## regular Ga-O bond near the a-Al2O3/a-InGaZnO4 interface, 2.3 Å into the amorphous InGaZnO4 from interface 1, total charge 0, reaction: among the atoms of Ga-O + H2, a step that breaks Ga-O, In-O, In-O, In-O, Zn-O, Zn-O, Zn-O, O-Al and H-H and forms In-O, In-O, Zn-O, Zn-H, Zn-O, O-H and O-Al
r²SCAN + harmonic transition-state theory results
remark: one path at one site in one model; a more direct path may be much lower; may include a change elsewhere in the stack; only H's modes are counted; no tunnelling; not checked against measurements
forward H/D kinetic isotope effect at 125 °C: 2.8
forward H/D kinetic isotope effect at 400 °C: 2.3
hydrogen/deuterium rate ratio of the back reaction at 125 °C: 3.1
hydrogen/deuterium rate ratio of the back reaction at 400 °C: 2.1